DFT results

| Crystal | System | Method | Kinetic energy of O along the surface normal at t = 5.47 fs [eV] | Kinetic energy of O along the surface normal at t = 11.01 fs [eV] | Kinetic energy of O along the surface normal at t = 20.35 fs [eV] | Kinetic energy of O along the surface normal at t = 33.13 fs [eV] | Kinetic energy of O along the surface normal at t = 50.49 fs [eV] | Kinetic energy of O along the surface normal at t = 66.17 fs [eV] |
|---|---|---|---|---|---|---|---|---|
| bare α-quartz SiO2(0001), closed by siloxane bridges | recoil ejection of O from the surface, kick 25° from the outward normal at a random open azimuth to the O atom, which has 2 O-Si bonds to the surface and is outermost, 1.44 nm² cell at 0 K, one trajectory after a recoil of 11.57 eV | r2SCAN molecular dynamics | 7.50 | 4.11 | 1.55 | 0.95 | 0.82 | 0.79 |